1. In2Ga3AlN6 (Cm), +3% biaxial strain in the (001) plane, other dimensions held: GFN1-xTB (tight binding) strain energy 15.40 meV atom⁻¹, direction-averaged in-plane stress σip (positive for tension) 5.414 GPa